gas-phase dissociative ionization e⁻ + Sc(MeCp) → Sc + MeCp⁺ + 2 e⁻ | ωB97M-V//ωB97X-D3(BJ) (remark: not checked against measurements; a ground state's spin is unsure) | thermochemical onset at 0 K: 11.31 eV
clean (110) facet of Mo, reaction Mo(NtBu)2(NMe2)2 → Mo(NtBu)(NMe2)2* + NtBu* (Mo(NtBu)2(NMe2)2 = bis(tert-butylimido)bis(dimethylamido)molybdenum) at a full inhibitor layer of trimethoxy(propyl)silane (bound by Si(nPr)(OMe)3 → SiC5H13O2* + CH2O* + ½ H2; 2.0 per nm²), less one molecule per cell,, 1.54 nm² supercell | optB88-vdW//r2SCAN+rVV10 (remark: not checked against measurements; a structure isn't fully relaxed; the inhibitors move aside, over an unknown barrier; the top may be a constrained point on the way into the layer) | transition-state energy referenced to the reactants at infinite separation: 3.18 eV | transition-state destabilization by the inhibitor (positive if raised), inhibited minus uninhibited surface at their respective best sites: 7.40 eV
gaseous ZnMe2(PH3), name: dimethyl(phosphine)zinc | binary-encounter-Bethe (BEB) theory on Hartree-Fock orbitals with an ωB97M-V threshold (remark: not checked against measurements) | total ionization cross section at an incident electron energy of 70 eV: 13.9 Å² | total ionization cross section at an incident electron energy of 100 eV: 13.4 Å² | total ionization cross section at an incident electron energy of 200 eV: 10.7 Å² | total ionization cross section at an incident electron energy of 500 eV: 6.42 Å² | total ionization cross section at an incident electron energy of 1000 eV: 3.98 Å²
Rh3Se8 [R-3], r2SCAN structure | r2SCAN + Boltzmann transport with a constant mean free path (remark: this method missed its lab check; so anisotropic that a polycrystal's value can lie far from the mean) | ordinary Hall effect (OHE) coefficient in a weak a-axis magnetic field at 295 K (negative for electrons): -17.6 ×10⁻¹⁰ m³/C | low-field ordinary Hall coefficient RH at 295 K for B ∥ c: -12.7 ×10⁻¹⁰ m³/C | 295 K ordinary Hall coeff. (low field, avg. over directions, − for electrons, + for holes): -15.9 ×10⁻¹⁰ m³/C
α-cristobalite SiO2(101) with 4.9 Q3 silanols (single Si-OH) per nm², reaction O-SiMe3* + BCl3 → O-BCl2* + SiMe3Cl (inhibitor's displacement; following O-H* + SiMe3(NMe2) → O-SiMe3* + HNMe2; the grafted Si is bonded to one O of the surface), 1.63 nm² surface cell | HSE06-D3(BJ)//r2SCAN+rVV10 (remark: not checked against measurements) | activation energy from the adsorbed state: 1.93 eV | apparent barrier referenced to separated reactants: 1.22 eV | energy barrier of the reverse surface reaction, from adsorbed products: 2.14 eV | overall kinetic barrier for reaction and desorption (largest cumulative climb between any state and a later one): 1.93 eV
TiO2:Ge (rutile, 1 Ge_Ti in 8 f.u.), epitaxial (110) film fully strained on a MoO2 substrate, monoclinic Cm, parent rutile axes a ≤ b, monodomain, 0 K, strain held fixed | r2SCAN+rVV10 with PBEsol's Born charges and ε∞ (remark: this method missed its lab check; for one orientation of the dopants; undoped rutile TiO2 comes out much too soft) | smallest principal component of the static permittivity tensor: 37.1 | intermediate principal component of the diagonalized static dielectric tensor: 59.0 | largest principal static dielectric constant: 69.8
interstitial H in amorphous InGaZnO4 of low density (4.75 g/cm³) | DFT-HSE06 (remark: a learned potential made the glass; not checked against measurements; the RPA puts such levels lower in energy; some of its traps are shallow in r2SCAN, and may ionise in a larger cell) | site-to-site standard deviation of the +1/-1 thermodynamic transition level: 0.20 eV | std. dev. of ε(+1/-1) across sites, each charge state taken after any hop to lower energy: 0.19 eV
diamond cubic Si [Fd-3m], interstitial H, charge 0, spin 1/2, about D3d symmetry, nucleus: Si with 4 Si at 2.35 to 2.36 Å, 4.46 Å from the atom with the most spin, mean of 6 alike | DD-PBE0 on HSE06 geometries (remark: this charge is never the stable one; probably depends on the cell's size) | Voronoi spin population of the atom: 0.004 electrons